DFT results

| Crystal | Space group | System | Method | Result |
|---|---|---|---|---|
| beta-Mg3As2 | P-3m1 | -2% biaxial strain in the (10-10) plane | DFT-PBEsol | lowest optical phonon at the zone centre (negative if imaginary) 110.0 cm⁻¹ |
| Ga3Al2SbAs4 | R3m | - | MACE-MPA-0 (machine-learned potential) | lowest optical phonon at the zone centre (negative if imaginary) 37.73 cm⁻¹ |
| Al2 B1 N3 | - | two-dimensional (2D) nanosheet | PBE+D3 | lowest optical phonon at the zone centre (negative if imaginary) 196.2 cm⁻¹ |
| Ag3 Au1 Ga1 In3 | No. 38 | - | PET-OMat-S (machine-learned potential) | lowest optical phonon at the zone centre (negative if imaginary) 24.94 cm⁻¹ |
| Al3P2As | Imm2 | +2.4% biaxial strain in the (001) plane, other dimensions held | DFT (LDA) | lowest optical phonon at the zone centre (negative if imaginary) 114.0 cm⁻¹; mean electronic relative permittivity 8.862 |
| Co2 Fe1 O4 | No. 227 | - | PET-OMat-S (machine-learned potential) | lowest optical phonon at the zone centre (negative if imaginary) 178.4 cm⁻¹ |
| La2O2Te | I4/mmm | +1% biaxial strain in the (001) plane | DFT-PBE | lowest optical phonon at the zone centre (negative if imaginary) 62.51 cm⁻¹; mean electronic relative permittivity 7.029 |
| FeCoNi2 | Pmm2 | - | SevenNet-0 (machine-learned potential) | lowest optical phonon at the zone centre (negative if imaginary) 80.93 cm⁻¹ |
| Mg3BIn | Pm-3m | - | DFT-PBE | lowest optical phonon at the zone centre (negative if imaginary) 99.44 cm⁻¹ |
| Fe2 Pd1 Pt1 | No. 47 | - | EAM (force field) | lowest optical phonon at the zone centre (negative if imaginary) 81.80 cm⁻¹ |
| Nb3VC2 | P3m1 | - | DFT-r2SCAN | lowest optical phonon at the zone centre (negative if imaginary) 84.52 cm⁻¹ |
| GdYP2 | R-3m | - | PET-OMat-S (machine-learned potential) | lowest optical phonon at the zone centre (negative if imaginary) 112.5 cm⁻¹ |
| Hf3Sn | Fm-3m | - | DFT-PBEsol | lowest optical phonon at the zone centre (negative if imaginary) 90.48 cm⁻¹ |
| indium monosulfide (InS) | - | two-dimensional (2D) nanosheet, both in-plane lattice constants changed by +1.5% | revPBE+D3(BJ) | lowest optical phonon at the zone centre (negative if imaginary) 45.31 cm⁻¹ |
| ordered Hg0.5Zn0.5Se | No. 160 | (0001) biaxial strain, ε = -2% | Stillinger-Weber (force field) | lowest optical phonon at the zone centre (negative if imaginary) 58.10 cm⁻¹ |
| ordered Cd0.75Zn0.25Se | No. 4 | - | Stillinger-Weber (force field) | lowest optical phonon at the zone centre (negative if imaginary) 74.86 cm⁻¹ |
| Al1 Ca2 O6 Ta1 | No. 123 | - | SevenNet-l3i5+D3(BJ) (machine-learned potential) | lowest optical phonon at the zone centre (negative if imaginary) -64.90 cm⁻¹ |
| Ga2 In1 N3 | No. 119 | (001) biaxial strain, ε = +2% | DFT-PBEsol | lowest optical phonon at the zone centre (negative if imaginary) 126.4 cm⁻¹ |
| ScRuFe2O6 | R3 | - | PET-OMat-S (machine-learned potential) | lowest optical phonon at the zone centre (negative if imaginary) 172.2 cm⁻¹ |
| Ca1 O2 Te1 Ti1 | No. 156 | - | MACE-MPA-0 (machine-learned potential) | lowest optical phonon at the zone centre (negative if imaginary) 106.5 cm⁻¹ |
| 1T-NbTe2 | P-3m1 | +3% biaxial strain in the (0001) plane, other dimensions held | PBE+D3(BJ) | lowest optical phonon at the zone centre (negative if imaginary) 109.2 cm⁻¹ |
| Pd5NiTe6 | P-3m1 | - | PET-OMat-S (machine-learned potential) | lowest optical phonon at the zone centre (negative if imaginary) 29.08 cm⁻¹ |
| ordered ZnS0.5Se0.5 | No. 156 | - | DFT-PBEsol | lowest optical phonon at the zone centre (negative if imaginary) 42.29 cm⁻¹ |
| ordered AlAs0.75Sb0.25 | No. 38 | - | DFT-PBEsol | lowest optical phonon at the zone centre (negative if imaginary) 51.85 cm⁻¹ |
| 4H-germanium | - | - | PBE+rVV10L | lowest optical phonon at the zone centre (negative if imaginary) 45.42 cm⁻¹ |
| B1 lead telluride | - | uniaxially strained by -1% along [001] | DFT-PBE | lowest optical phonon at the zone centre (negative if imaginary) 23.57 cm⁻¹ |
| K2TaVO6 | Fm-3m | - | DFT-PBEsol | lowest optical phonon at the zone centre (negative if imaginary) -288.8 cm⁻¹; birefringence (extraordinary less ordinary index) 0.000 |
| Al6TeO12 | R-3 | - | PET-OMat-S+D3(BJ) (machine-learned potential) | lowest optical phonon at the zone centre (negative if imaginary) 228.3 cm⁻¹ |
| ordered Al0.5Ga0.5As | No. 115 | (001) biaxial strain, ε = +0.8% | DFT-PBEsol | lowest optical phonon at the zone centre (negative if imaginary) 58.78 cm⁻¹ |
| cadmium metastannate (CdSnO3) | No. 155 | (0001) biaxial strain, ε = -3% | MACE-MPA-0 (machine-learned potential) | lowest optical phonon at the zone centre (negative if imaginary) 84.21 cm⁻¹ |
| Al1 Os2 V1 | No. 225 | - | DFT (LDA) | lowest optical phonon at the zone centre (negative if imaginary) 197.8 cm⁻¹ |
| magnesium tin nitride (MgSnN2) | No. 187 | - | PET-OMat-S (machine-learned potential) | lowest optical phonon at the zone centre (negative if imaginary) 203.7 cm⁻¹ |